Simulation summary

[PBEsol ΔSCF on r2SCAN+rVV10 geometries] hydroxylated monoclinic HfO2(-111) surface (2.3 terminal OH/nm², 2.3 bridging OH/nm²), C atom (in C4H12NSi; bonded to 2 H, N and C; one of 2 alike) of the adsorbed product of the step O-H* + SiH2(NEt2)2 → O-SiH2(NEt2)* + HNEt2, coverage = 0.76/nm2 (remark: not checked against measurements; the product may have lower forms): C 1s core-electron binding-energy shift referenced to the C with 2 H, N and C neighbours in gas-phase bis(diethylamino)silane = -0.78 eV
[PBEsol ΔSCF on r2SCAN+rVV10 geometries] α-quartz SiO2(0001) with 9.7 F per nm², C atom (bonded to 3 H and O) of intact adsorbed MeOH, coverage = 0.70/nm2 (remark: not checked against measurements): shift in carbon 1s binding energy from that of C bonded to 3 H and O in methanol vapor = 0.53 eV